Calculations on MgZnZr6O2 (space group Fm-3m) with r²SCAN+rVV10 (remark: doubtful: the cell and its end members may not have kept one structure) yield a MgZr3O–ZnZr3O mixing energy (Pm-3m endmembers as reference) of 7.551 meV/atom.